Simulation summary

We ran PBEsol + transition-state theory with r2SCAN vibrations on a calcium self-interstitial in CaAl2 in Fd-3m, #227 (remark: the same calculation in r2SCAN missed its lab check on diffusion in compounds; its lowest form is Ca on Al's site plus Al interstitial; a lower path may exist) and found that its log₁₀ of the defect's own diffusivity (cm²/s, not multiplied by defect concentration) at 300 °C is -10.7.